Calculations on the (20-21) surface of Ta3GaC2 (P63/mmc) with r2SCAN yield a surface energy of 2.3 J/m2.

Calculations on Y3VO6 (Cmc21) with r2SCAN yield a formation energy of -3.5 eV/atom.

With HSE06, we obtain for Mg2CdTeSe2 (Cmc21) a computed band gap of 2.8 eV.

With r2SCAN, we obtain for the (110) surface plane of LiMnSiO4 (Cmcm) (remark: on (110), C next to Mn, H to O) an energy of CH4's fragments side by side in r2SCAN of 0.31 eV.

With r2SCAN, we obtain for Rh3Te4 (C2/m) a mean surface energy of the equilibrium shape of 0.472 J/m², a share of the equilibrium shape on its main form of face of 45 %, a flatness of the equilibrium shape of 1.54, an elongation of the equilibrium shape of 1.16, a sphericity of the equilibrium shape of 0.84 and a formation energy of a 5 nm particle of -0.335 eV per atom.

Calculations on UPt8 (I4/mmm) with r2SCAN+rVV10 yield a density of 20.66 g/cm³, an energy above competing phases of -28 meV/atom, a cohesive energy of 6.54 eV/atom and a states at Fermi level of 0.72 per eV per atom.

Calculations on K2HfF6 (Fm-3m) with r2SCAN yield a formation energy of -3.6 eV/atom.

Calculations on the (101) surface plane of beta-Mo2N with r2SCAN+rVV10 yield a work function of 4.0 eV. Measurements on Mo2N (phase not stated) find a work function of 5.33 eV.

Calculations on Mn2Fe3Ge (I4_1/amd) with r2SCAN yield a density of 7.65 g/cm³, an energy above competing phases of 98 meV/atom, a cohesive energy of 4.05 eV/atom and a states at Fermi level of 0.51 per eV per atom.

Calculations on Na2AgGdBr6 (R-3) with HSE06 yield a computed band gap of 4.3 eV.

With r2SCAN+rVV10, we obtain for β-TaON (P21/c) a bulk modulus of 299 GPa.

With r2SCAN, we obtain for SrLaMgTaO6 (Pc) a formation energy of -3.4 eV/atom.